First-principles data

| crystal | system | method | remark | infrared intensity (per cell, summed over both in-plane directions) [km/mol] |
|---|---|---|---|---|
| OH-terminated α-cristobalite SiO2(101) with 4.9 single Si-OH groups per nm² | band of the antisymmetric Si-O stretch of O bonded to two Si (one mode per cell) at the reacting site before the step O-SiMe3* + HfCl4 → O-HfCl3* + SiMe3Cl (earlier: SiMe3(NMe2) binds at O-H and loses NMe2 as HNMe2), 1.6 nm² per periodic cell | PBEsol | not checked against measurements; rough, from few k-points | 12 |